Within HISS, SrPtGe (P2₁3, cubic) is found to have a theoretical band gap of 0.00 eV.

Within DFT-PBEsol, a (110) film of CrRuIrGa (about 10 Å thick) (remark: not the ground state) is found to have a theoretical band gap of 0.00 eV.

Within DFT (LDA), W₂MoSe₄Te₂ (Cm, monoclinic) is found to have a theoretical band gap of 0.89 eV.

Within rVV10, a sheet of Hf2Sn2PtSe10 (Cm) (2 layers) is found to have a theoretical band gap of 0.65 eV.

Within DFT-r2SCAN, the (001) surface of K2NiF4-type potassium tetrafluorocobaltate(II) (13.0 Å film) is found to have a theoretical band gap of 0.00 eV.

Within DFT-HSE06, GaB2As3 (Cm) is found to have a theoretical band gap of 1.17 eV.

Within MVS, a (100) film of Pt2AgZn2 (about 7 Å thick (on the ordered crystal's own axes), with Rh for the outermost Pt) is found to have a theoretical band gap of 0.00 eV.

ZrCuGa (F4̄3m, cubic) was studied in DFT-PBEsol, where its theoretical band gap equals 0.00 eV.

The (110) surface of V3Mn2Co (P4/mmm) (4.0 Å film) was studied in DFT-PBEsol, where its theoretical band gap equals 0.00 eV.

Mg₃WO₆ (P2₁/c, monoclinic) was studied in LAK, where its theoretical band gap equals 3.97 eV.

The (10-10) surface of CsK2At3 (P-3m1) (13.5 Å film) was studied in DFT-HSE06, where its theoretical band gap equals 2.98 eV.

The (101̄0) surface of Cu₅Si (pentacopper silicide) (P6̄2m, hexagonal) (3.8 Å film) was studied in HSE12s, where its theoretical band gap equals 0.00 eV.

CaP₄ (P2₁/c, monoclinic) was studied in DFT (LDA), where its theoretical band gap equals 0.30 eV.

The (100) surface of La2Pd4P3 (I-4m2) (4.2 Å film) was studied in DFT-r2SCAN, where its theoretical band gap equals 0.00 eV.

the (010) SrPb₄Se₅ surface (Immm, orthorhombic) (12.2 Å film) was studied in DFT-PBEsol, where its theoretical band gap equals 1.02 eV.

Within HSEsol, a (100) film of BaPdGe₃ (about 9 Å thick) is found to have a theoretical band gap of 0.00 eV.